At the PBEsol level, the (100) surface plane of Cs₃PtO₄ [I4/mmm, #139] (film thickness 6.7 Å) shows a surface energy per unit area of 0.4 J m⁻². At the r²SCAN+D3(BJ) level, CdSb₂ [I4₁22, #98] shows a calculated energy gap between occupied and unoccupied states of 0.159 eV. According to r2SCAN, a neutral tantalum monovacancy (site 3 of 3) in Ta₆Nb₂CN₃ [P2/m, #10] (24-atom supercell, referenced to the pure elements) has a defect formation energy of 2.6 eV. According to PBEsol, a neutral iridium monovacancy in CaIr₄Si₂ [P4₂/mnm, #136] (calculated in a cell of 28 atoms) has a N(E) within ~0.4 eV of EF of 0.617 states/eV per atom. At the TM level, a neutral aluminum monovacancy (site 1 of 3) in Ti₂PdAl₈ [P4/mmm, #123] (calculated in a cell of 44 atoms) shows a N(E) within ~0.4 eV of EF of 0.469 states/eV per atom. According to MACE-MPA-0 (machine-learned potential), Ca₃Ni₄Si₄N₃ [I4/mmm, #139] has an E_f of -0.9 eV/atom. According to r2SCAN, NaScBi₂O₆ [R3, #146] has an a-axis lattice constant of 5.604 angstrom and a unit-cell parameter c of 15.48 angstrom. According to HSE03+SOC, the (110) surface plane of MgPd₂Sb [Fm3̄m, #225] (film thickness 6.8 Å) has an electron work function of 4.5 eV. At the SevenNet-0 (machine-learned potential) level, a neutral sulfur monovacancy (site 1 of 6) in Nb₂Pt₃S₆Se₄ [P3m1, #156] (45-atom supercell, referenced to the pure elements) (remark: doubtful: it includes the strain energy of another functional's geometry) shows a defect formation energy of 2.2 eV. At the SOGGA11 level, Ge2As2Te5 [P-3m1] shows a calculated width of the largest electronic gap close to EF of 0.221 eV and a calculated energy gap between occupied and unoccupied states of 0.221 eV. According to r²SCAN+rVV10, TaRh₄ [I4/mmm, #139] has a N(E) within ~0.4 eV of EF of 1.032 states/eV per atom. According to HSE06, a neutral sulfur monovacancy (site 6 of 8) in CdHg₃Zn₄S₈ [P3m1, #156] (calculated in a cell of 48 atoms) has a calculated width of the largest electronic gap close to EF of 1.224 eV and a calculated energy gap between occupied and unoccupied states of 1.224 eV. At the MACE-MPA-0 (machine-learned potential) level, Mg₂SiGeO₆ [Cm, #8] (remark: doubtful: it relaxed to a cell whose proportions differ from the given one's by over 8%) shows an E_f of -2.4 eV/atom. At the MACE-MPA-0+D3(BJ) (machine-learned potential) level, iron substituting for platinum in lithium hexahydridoplatinate(IV) (Li₂PtH₆) [Fm3̄m, #225] (substitution level 1/8) shows a ΔE_sub of 2.3 eV. At the r2SCAN level, selenium substituting for chlorine in cesium sodium iron chloride (Cs₂NaFeCl₆) [I4/mmm, #139] (substitution level 1/18) shows a total spin moment per cell of 14 μ_B and a maximum site-projected spin moment of 4.069 μ_B. According to LDA, nickel substituting for zinc in Ti₂RuZn [P4/mmm, #123] (substitution level 1/8) (remark: doubtful: it includes the strain energy of another functional's geometry) has a ΔE_sub of 0.0 eV.